Computed values

Compound & Space group & System & Theory & Remark & Result \\
\hline
otherwise H-covered Si(001)-2×1, calculated in a cell of four dimers & - & reaction Cl* + H* → HCl(g) (recombinative desorption) at the two atoms of one dimer (Si-Cl and Si-H), 1.18 nm² supercell & HSE06-D3(BJ)//r2SCAN+rVV10 with a ωB97M-V cluster correction & r2SCAN+rVV10 missed its lab check on barriers; no saddle was found & activation energy 3.12 eV \\
Ca$_{2}$MgPt$_{2}$ & Immm & - & r2SCAN meta-GGA & not checked against measurements & ħ²ω_p² (Drude, E ∥ a) 28.8 eV²; (ħω_p,b)² 30.1 eV²; ħ²ω_p² (Drude, E ∥ c) 17.5 eV² \\
Br in place of one Ru atom 3.0 Å below the Ru(10-10) surface & - & - & rev-vdW-DF2 & this method missed its lab check on pure metals & energy to replace one ruthenium atom with bromine, referred to gaseous HBr less half a molecule of H$_{2}$ and to solid ruthenium 4.23 eV; energy change on moving the impurity to this site from an equivalent site 4.6 Å below the surface -0.01 eV \\
clean (110) surface of RuAl & - & surface Ru atom (bonded to H, 6 Al and 4 Ru, and to Si of the adsorbate; 0.1 Å above the adsorbate-free surface's top heavy atom; one of 2 alike) beside reacted SiH2(NMe2)2 (split into C4H12N2Si (on Al and Ru) and 2 × H (on Ru)), 1.00 nm⁻² coverage & r2SCAN ΔSCF on r2SCAN+rVV10 geometries & its lab check passed, but had no case like this; other products may be lower & Ru 3d5/2 BE shift from the substrate signal 0.24 eV; initial-state part of BE(Ru 3d5/2) − BE(substrate Ru 3d5/2) 0.16 eV; screening component of the substrate-referenced ruthenium 3d5/2 binding-energy shift 0.08 eV \\
reaction Al(CH3)* → Al* + CH3* on Al/Ni-terminated NiAl(110) precovered with 12.8 Al per nm² & - & supercell area of 0.94 nm² & rev-vdW-DF2 & - & TS Al···C distance (bond cleavage) 2.23 Å; imaginary frequency of the transition state (magnitude, rigid slab) 170 cm-1; total net Bader charge of the adsorbed species in the TS geometry -0.33 e; change in forward activation energy on including zero-point energy -0.03 eV \\
gas-phase dissociative ionization e⁻ + tBuNHNH2 → NHtBu + NH2⁺ + 2 e⁻ & - & parent molecule: tert-butylhydrazine & ωB97M-V//ωB97X-D3(BJ) & - & reaction threshold energy from thermochemistry at 0 K 13.84 eV \\
Mo & Im-3m & Ca on Mo's site & LAK + defect scattering theory & - & residual resistivity increase per at.% of defects, dilute limit 4.87 μΩ cm per at.% \\
substrate-free alpha-Ga$_{2}$O$_{3}$ film (R$\bar{3}$c corundum) with (0001) orientation and 10 layers of cations & - & bare slab, Miller indices for a 5.0 × 5.0 × 13.4 Å cell & r2SCAN+rVV10 & not checked against measurements; the k-mesh can miss a band edge & electron affinity E$_{vac}$ − E$_{C}$ (bulk E$_{C}$, avg. of both faces) 3.69 eV \\